Task: estimate the GGA-PBEsol result for the band of the antisymmetric Mo-F stretch of F bonded to Mo and Ru (mixed with the Ru-F stretch of F bonded to Mo and Ru; skeletal bend at Mo bonded to five F and three Ru; the lower in wavenumber of 2 such; one mode per cell) at the reacting site after the step MoF6 → MoF5* + F* on clean Ru(0001) (1.0 nm² cell) (remark: such values missed their lab check in r2SCAN+rVV10; the product may have lower forms).
Answer: vibrational frequency in the harmonic approximation 332 cm⁻¹

Q: What does DD-r2SCAN give for a missing Ga atom in cubic GaP (net spin 1 μB at charge -2 and 0 μB at charge -3) (remark: such values missed their lab check)?
A: The full width at half maximum of the emission band at 0 K for electron capture at charge -2 is 0.19 eV and the PL FWHM (0 K, hole capture, initial charge -3) is 0.13 eV.

Task: estimate the HSE06 hybrid DFT result for a Pb dopant on an Al site in corundum (Al2O3) (in its lowest form at each charge) (remark: the supercell may bias an open shell's anisotropy; not checked against measurements).
Answer: (+1/0) charge transition level above the VBM at -1.5% hydrostatic volume change 4.242 eV, (+1/0) charge transition level above the VBM at +1.5% hydrostatic volume change 4.105 eV, Fermi level above EV at which the stable charge state changes between +1 and 0, with -2% biaxial strain in the (001) plane 4.372 eV, Fermi level above EV at which the stable charge state changes between +1 and 0, with +2% biaxial strain in the (001) plane 3.774 eV, Fermi level above EV at which the stable charge state changes between +1 and 0, at -1% strain under uniaxial stress along [100] 4.206 eV and Fermi level above EV at which the stable charge state changes between +1 and 0, at +1% strain under uniaxial stress along [100] 4.101 eV

Q: What does r2SCAN on HSE06 geometries give for Ag on Zr's site in monoclinic ZrO2 in P21/c (charge +2, spin 1/2, about C1 symmetry, nucleus: O with 3 Zr at 2.07 to 2.13 Å, 2.67 Å from the atom with the most spin) (remark: a lower, rearranged state exists; in a test radical the isotropic part was over 25% off the all-electron value)?
A: The ¹⁷O Fermi contact term is -12.6 MHz and the ¹⁷O dipolar hyperfine coupling T (A∥ = a_iso + 2T) is -13.9 MHz.

Task: estimate the GGA-PBEsol result for a perovskite cell of 8 BaTiO3 units with 1 of its titanium atoms replaced by carbon (stress-free, space group R3m, pseudocubic axes a ≤ b ≤ c) (remark: not checked against measurements; functionals give different forms of the perovskite cell).
Answer: lattice parameter along the a axis 4.005 Å, lattice constant b 4.005 Å, c-axis lattice constant 4.005 Å, V/Z 64.23 Å3, average bond angle at the anions bridging octahedra 167.5 degrees and maximum absolute deviation of the lattice angles α, β, γ from 90° 0.7 degrees

Task: estimate the RPBE ΔSCF on r2SCAN+rVV10 geometries result for a Hf atom (bonded to O, H and 11 C, and to Mo of the surface) of intact adsorbed Hf(MeCp)2Me(OMe) on clean Mo(110) (coverage 0.65 per nm²) (remark: its lab check passed, but had no case like this; partly dissociated, with a bond stretched by over 18%; its calibration, in a metal, may not carry over; at best metastable, as a reacted form is lower; less sure for a transition metal in a compound).
Answer: Hf 4f7/2 core-level binding energy relative to EF (calibrated against one experimental peak) 16.20 eV

Q: What does HSE06 hybrid DFT give for a complex of a Ca dopant on a Hf site and a Ti dopant on a Hf site in monoclinic HfO2 in P2_1/c (in its lowest form at each charge) (remark: not checked against measurements)?
A: The Ω_rel for q = -2 with EF at the valence-band maximum is 5.3 Å3, the ΔV_rel (q = -2, EF = EC) is 5.2 Å3, the sensitivity of the defect formation energy to biaxial tensile strain in the (001) plane, charge state -2, electron chemical potential at the VBM is -94 meV/% and the strain derivative of the defect formation energy under uniaxial tension along [100], charge state -2, Fermi level at the VBM is -104 meV/%.

Task: estimate the r2SCAN+rVV10 result for one Sr atom on free-standing monolayer GaSe with one Se vacancy in the upper face (where it lands from below) (remark: this method missed its lab check).
Answer: z (mid-plane of the sheet = 0) -4.22 Å

Task: estimate the optB88-vdW//rev-vdW-DF2 result for (CH3)3CNH2 on F-precovered Rh(111) (9.9 F/nm²) (1.01 nm² cell) (remark: the same calculation in rev-vdW-DF2 missed its lab check on clean surfaces).
Answer: adsorption energy, with more negative values meaning stronger binding -2.53 eV and weakening of adsorption relative to the clean surface (positive if weaker) -1.02 eV

Q: What does HSE06 on r2SCAN+rVV10 geometries give for wurtzite-type AlN with beryllium substituted on 8.33% and germanium on 8.33% of the cation sites (stress-free, one quasi-random Al40Be4Ge4N48 cell, uniform polarization reversal through the layered hexagonal structure) (remark: not checked against measurements)?
A: The ferroelectric switching barrier is 255.0 meV per formula unit.

Q: What does RPBE//rev-vdW-DF2 give for the Si2H6* → SiH3SiH2* + H* elementary reaction on Si-terminated IrSi ((011) facet, axes b < a < c) with an F precoverage of 5.1 per nm² (1.57 nm² cell) (remark: an adsorbed state may be short-lived; it may split as it lands; the reactant is unbound in this method, so this means little)?
A: The transition-state energy relative to the adsorbed reactant is 0.18 eV.

Q: What does B3LYP-D4/C-PCM give for the second TS for breaking the Ge-Ge bond of Ge(GeH3)(OH)2-GeH3 (model cluster for germanium) by HF2⁻ in water (1 further explicit water, etchant at 1 mol/L, associative path; at this point: Ge-Ge breaks)?
A: The distance between the central Ge and the leaving Ge is 3.649 Å and the imag. freq. (abs. value) is 34 cm⁻¹.

Q: What does HSE06 hybrid DFT give for O on N's site next to Ti on Al's site in wurtzite AlN in P63mc (in its lowest form at each charge) (remark: not checked against measurements)?
A: The (+/0) donor level above the valence band is 4.04 eV, the linear pressure coefficient of ε(+1/0) − E_VBM is 12 meV/GPa and the pressure coefficient of EC − ε(+1/0) is 31 meV/GPa.

Q: What does r2SCAN on r2SCAN+rVV10 geometries give for a Sb atom (in C2H7NOSb; bonded to O and N, and to O of the surface) of the adsorbed product of the step O-Sb(NMe2)2* + H2O → O-Sb(NMe2)(OH)* + HNMe2 (earlier: Sb(NMe2)3 binds at O-H and loses NMe2 as HNMe2) on (101) surface of α-cristobalite SiO2 with a single-silanol density of 4.9 nm⁻² (coverage 0.61 per nm²) (remark: the product may have lower forms; less sure, as electrons probably drifted into a level that the hole pulls down)?
A: The QTAIM charge of Sb in the presence of the core hole, including the hole's charge is 2.18 e and the gain in QTAIM electron population of the adsorbate due to the core hole (exaggerates the charge transfer) is 0.22.

Task: estimate the r2SCAN+rVV10//rev-vdW-DF2 result for the reaction RuCl4* + Al* → RuCl3* + AlCl* on Al/Ru-terminated RuAl(110) (remark: the same calculation in rev-vdW-DF2 missed its lab check; the slab's lower magnetic state isn't used).
Answer: reaction barrier referenced to the separately adsorbed reactants 0.66 eV

Task: estimate the rev-vdW-DF2 result for the sublimation Al2(hmds)2(Me)2(NH2)2(s) → Al2(hmds)2(Me)2(NH2)2(g) (molecular crystal, space group P21/c, 2 formula units per primitive cell, hypothetical packing copied from the Ga analogue) (remark: this method missed its lab check on differences between like compounds; probably too high, as the crystal has no thermal expansion or disorder; a very soft mode may overstate the entropy and pressure).
Answer: solid-to-vapor entropy change at 1 bar and 298 K 285 J/(mol K)